Simulation summary

SevenNet-0+D3(BJ) (machine-learned potential) predicts that C20H8Se2 (P21/c) (remark: doubtful: it relaxed to a cell whose proportions differ from the given one's by over 8%) has a GH of 5.34 GPa, a Hill-averaged Young's modulus of 13.68 GPa and a polycrystalline Poisson's ratio ν (Hill average) of 0.280.
SevenNet-l3i5 (machine-learned potential) predicts that HgGaSbS (R3m) has a GH of 16.44 GPa, a Hill-averaged Young's modulus of 42.68 GPa, an elastic stiffness constant C11 of 56.16 GPa, an elastic stiffness constant C12 of 22.73 GPa, an elastic stiffness constant C13 of 22.37 GPa and an elastic stiffness constant C33 of 71.46 GPa.
PET-OMat-S (machine-learned potential) predicts that Ba4MgIn3 (R-3m) has a GH of 11.18 GPa, a Hill-averaged Young's modulus of 28.63 GPa, an elastic stiffness constant C11 of 44.09 GPa, an elastic stiffness constant C12 of 13.08 GPa, an elastic stiffness constant C13 of 8.04 GPa and an elastic stiffness constant C33 of 49.45 GPa.
PET-MAD-S 1.6 (machine-learned potential) gives Y₄Ag₃In intermetallic (P4/mmm) a GH of 26.56 GPa, a Hill-averaged Young's modulus of 69.82 GPa, an elastic stiffness constant C11 of 89.57 GPa, an elastic stiffness constant C12 of 50.97 GPa, an elastic stiffness constant C13 of 49.61 GPa and an elastic stiffness constant C33 of 85.29 GPa.
PET-OMat-S (machine-learned potential) predicts that HfPd₄Zn intermetallic (F4̄3m) has a GH of 54.42 GPa, a Hill-averaged Young's modulus of 145.5 GPa, an elastic stiffness constant C11 of 197.8 GPa, an elastic stiffness constant C12 of 124.6 GPa, an elastic stiffness constant C44 of 70.94 GPa and a polycrystalline Poisson's ratio ν (Hill average) of 0.337.
SevenNet-0 (machine-learned potential) gives CaGdSeS (P4mm) (remark: not the ground state) a GH of 28.45 GPa, a Hill-averaged Young's modulus of 73.92 GPa, an elastic stiffness constant C11 of 97.90 GPa, an elastic stiffness constant C12 of 63.06 GPa, an elastic stiffness constant C13 of 25.05 GPa and an elastic stiffness constant C33 of 130.5 GPa.
r²SCAN predicts that AuGaGeSe₄ (I4̄) has a GH of 21.14 GPa, a Hill-averaged Young's modulus of 54.02 GPa, an elastic stiffness constant C11 of 58.16 GPa, an elastic stiffness constant C12 of 26.83 GPa and an elastic stiffness constant C13 of 33.39 GPa.
PET-OMat-S (machine-learned potential) gives Mg₃La₃NiPd₂ intermetallic (P6̄2m) a GH of 18.97 GPa, a Hill-averaged Young's modulus of 51.19 GPa, an elastic stiffness constant C11 of 73.10 GPa, an elastic stiffness constant C12 of 41.61 GPa, an elastic stiffness constant C13 of 50.85 GPa and an elastic stiffness constant C33 of 81.25 GPa.
MACE-MPA-0 (machine-learned potential) gives Pd₂NiSn₄ intermetallic (C2/m) a GH of 22.58 GPa, a Hill-averaged Young's modulus of 61.31 GPa, a polycrystalline Poisson's ratio ν (Hill average) of 0.358, a polycrystalline longitudinal elastic wave velocity vl of 3.462 km s⁻¹, a transverse sound velocity vt of the polycrystalline aggregate of 1.629 km s⁻¹ and a Debye temperature from elastic wave velocities of 198.5 K.
HSE06 gives LuRuZn₄ intermetallic (F4̄3m) a GH of 71.48 GPa, a Hill-averaged Young's modulus of 178.9 GPa, an elastic stiffness constant C11 of 212.1 GPa, an elastic stiffness constant C12 of 73.87 GPa, an elastic stiffness constant C44 of 73.10 GPa and a polycrystalline Poisson's ratio ν (Hill average) of 0.251.
MACE-MPA-0 (machine-learned potential) gives Mg₂NiO₄ (magnesium nickel oxide) (Cmmm) a GH of 56.92 GPa, a Hill-averaged Young's modulus of 145.2 GPa, a polycrystalline Poisson's ratio ν (Hill average) of 0.275, a polycrystalline longitudinal elastic wave velocity vl of 6.907 km s⁻¹, a transverse sound velocity vt of the polycrystalline aggregate of 3.847 km s⁻¹ and a Debye temperature from elastic wave velocities of 581.2 K.
SevenNet-l3i5 (machine-learned potential) predicts that Co₂Zn₂Ni₃ intermetallic (R3m) has a GH of 45.93 GPa, a Hill-averaged Young's modulus of 125.0 GPa, an elastic stiffness constant C11 of 259.2 GPa, an elastic stiffness constant C12 of 139.6 GPa, an elastic stiffness constant C13 of 82.35 GPa and an elastic stiffness constant C33 of 230.3 GPa.
r²SCAN predicts that CrPt₂In intermetallic (P4/mmm) has a GH of 71.28 GPa, a Hill-averaged Young's modulus of 188.1 GPa, a largest on-site spin moment of 3.790 μB, a polycrystalline Poisson's ratio ν (Hill average) of 0.320, a polycrystalline longitudinal elastic wave velocity vl of 4.347 km s⁻¹ and a transverse sound velocity vt of the polycrystalline aggregate of 2.239 km s⁻¹.
PET-OMAD-S (machine-learned potential) gives ordered Sn₀.₅Si₂.₅N₄ (F4̄3m) a GH of 188.2 GPa, a Hill-averaged Young's modulus of 460.9 GPa, an elastic stiffness constant C11 of 431.8 GPa, an elastic stiffness constant C12 of 201.7 GPa, an elastic stiffness constant C44 of 261.9 GPa and a polycrystalline Poisson's ratio ν (Hill average) of 0.224.
r²SCAN predicts that Cd₃Be₂S₃Te₂ (I4̄m2) has a GH of 23.66 GPa, a Hill-averaged Young's modulus of 62.74 GPa, an elastic stiffness constant C11 of 96.38 GPa, an elastic stiffness constant C12 of 29.51 GPa and an elastic stiffness constant C13 of 49.86 GPa.
SevenNet-l3i5 (machine-learned potential) gives Sn₆Ge₅Si (P3m1) a GH of 16.01 GPa, a Hill-averaged Young's modulus of 43.12 GPa, an elastic stiffness constant C11 of 66.41 GPa, an elastic stiffness constant C12 of 35.02 GPa, an elastic stiffness constant C13 of 36.04 GPa and an elastic stiffness constant C33 of 76.83 GPa.